Task: estimate the r2SCAN on r2SCAN+rVV10 geometries result for a C atom (in C4H10Al; bonded to 3 H and C; one of 2 alike) of reacted AlEt3 (split into C4H10Al (on O) and C2H5 (on Mo)) on Mo(110)-(2×1) with 0.5 ML of O in threefold hollow sites (adsorbate coverage of 0.89 per nm²) (remark: other products may be lower).
Answer: ground-state QTAIM charge of C -0.01 e, atoms-in-molecules (AIM) charge on C with the core vacancy present and its charge counted -1.08 e and adsorbate's uptake of Bader electrons in response to core ionisation (overstates the charge transfer) 0.31

Q: What does DFT (r2SCAN) give for an In atom (bonded to 5 O; 3.39 Å from the defect) at an O vacancy holding one H (charge +1; as H on metal; the missing O was bonded to 2 In and 2 Ga; nearest metals In at 2.2 Å, Ga at 2.4 Å, Ga at 2.4 Å, In at 2.8 Å and Ga at 3.4 Å) in amorphous oxide of In and Ga in the atomic ratio 1:1 (remark: such values missed their lab check, which had only other elements; a learned potential made the glass)?
A: The ¹¹⁵In quadrupole coupling C_Q (eQV_zz/h) is -171 MHz and the asymmetry η$_{Q}$ of the quadrupole coupling tensor is 0.46.

Task: estimate the HSE06 ΔSCF on r2SCAN geometries result for the oxygen vacancy neighboring indium on the zinc site ($\mathrm{V_{O}}$–$\mathrm{In_{Zn}}$) in wurtzite ZnO (charge +1, atom: O with 3 Zn at 1.99 to 2.00 Å and 1 In at 2.13 Å, 2.1 Å from the defect) (remark: such values missed their lab check).
Answer: binding-energy shift of the O 1s photoemission peak from its position in the defect-free material 0.45 eV

Q: What does DFT (r2SCAN) give for an O atom (bonded to 1 Ga and 3 Zn; 3.15 Å from the defect) at interstitial H (charge -1; as a hydroxyl; nearest metals Zn at 2.5 Å, Zn at 2.5 Å, Zn at 2.7 Å, Zn at 3.2 Å and Zn at 3.6 Å) in amorphous InGaZnO4 of low density (5.53 g/cm³) (remark: not checked against measurements; a learned potential made the glass; it may ionize in a larger cell; metals trap two of the electrons, and in HSE06 such forms are almost never as stable as charge +1; includes a lasting rearrangement of the glass; without the cell's charged background, about 0.2 eV higher per unit of positive charge; with the core hole its sign may differ)?
A: The ΔE$_{B}$(O 1s, initial state) with respect to the pristine-film O average is 0.23 eV and the initial-state O 1s core-level binding energy shift relative to the same atom in the defect-free structure is -0.26 eV.

Task: estimate the rev-vdW-DF2//r2SCAN+rVV10 result for the reaction MoO2Cl2 → MoO2Cl* + Cl* at a full inhibitor layer of pyridine (bound by pyridine → pyridine*; 2.5 per nm²), less one molecule per cell, on bare Ru(0001) (1.57 nm² cell) (remark: not checked against measurements).
Answer: reaction energy with the products still adsorbed, referenced to the separated reactants -3.57 eV

Q: What does HSE06 ΔSCF give for a Si atom (bonded to 3 Si at 2.36 to 2.51 Å; 2.1 Å from the defect's centre; 4.4 Å into the Si from the interface) at a Si vacancy (charge 0; 4.8 Å into the Si from the interface) in a stack of SiO$_{2}$/Si(110) stack (remark: atoms' shifts narrowly missed their lab check; one small model of the interface; the frozen core made Si's shifts 12% too large in test molecules)?
A: The Si 2p binding energy shift with respect to the average in the interior of defect-free silicon is 0.31 eV.

Q: What does r2SCAN+rVV10//rev-vdW-DF2 give for atomic Ni adsorbed on Al/Ni-terminated NiAl(110) precovered with 12.8 Al per nm² (0.94 nm² cell) (remark: the same calculation in rev-vdW-DF2 missed its lab check on clean surfaces)?
A: The E$_{form}$ relative to bulk Ni is -1.17 eV and the adsorption energy relative to that on the clean surface (positive = destabilized) is -2.37 eV.

Q: What does rev-vdW-DF2//r2SCAN+rVV10 give for the reaction FC6H4NH2 → C6H5FN* + H* (by N-H scission) on amorphous Al2O3 with 7.2 OH per nm² (1.11 nm² cell) (remark: not checked against measurements; one patch of a glass that a learned potential made; the slab has a lower form)?
A: The reaction energy with the products still adsorbed, referenced to the separated reactants is -0.42 eV.